First-principles data

[hybrid DFT (HSE06)] an O vacancy with added H near the interface of amorphous Al2O3 on amorphous InGaZnO4, 0.2 Å into the amorphous InGaZnO4 from interface 1 (remark: one site in one model; a lower structure may be missing; the passivant doesn't stay bonded at the defect; its depth differs with its charge; includes a wider rearrangement of the stack; not checked against measurements): Eb (positive if bound) vs. interstitial H 4.7 Å into amorphous InGaZnO₄, EF at the valence band maximum of amorphous InGaZnO₄ = -0.39 eV, E_bind (> 0 if bound) relative to interstitial H 4.7 Å into amorphous InGaZnO₄, EF at mid-gap (a-InGaZnO₄) = -0.39 eV